First-principles data

* Ca2AgSn (Amm2): PBEsol (remark: doubtful: the k-mesh, or the interpolation on it, may be too coarse) density of states within about 0.2 eV of the Fermi energy 0.548 states/eV per atom, average Fermi velocity 4.218 10⁵ m/s
* GaAlAg₄La₂ (No. 166): PBE formation energy -0.28 eV per atom
* Zn₂SeTe (No. 156): PET-OMat-S+D3(BJ) (machine-learned potential) second-order elastic constant C44 16.33 GPa
* SnC₂Si₉ (No. 143), -2% biaxial strain in the (0001) plane: GFN1-xTB (tight binding) effective mass of electrons 0.53 m_0
* SnSi3O8 (C2): WC theoretical direct band gap 3.438 eV
* TaWCo6 (P-6m2), spins alternating (0001) planes: PBE theoretical bandgap 0.00 eV
* In2VCS (P-6m2): SevenNet-0 (machine-learned potential) formation energy 0.27 eV per atom
* AlCl3, sheet, +2% biaxial strain in its plane: HSE06@PBE theoretical bandgap 6.79 eV